PBEsol predicts that the Gd-Ni-In compound GdNi<sub>4</sub>In [F-43m] has a calculated band-gap energy of 0.00 eV.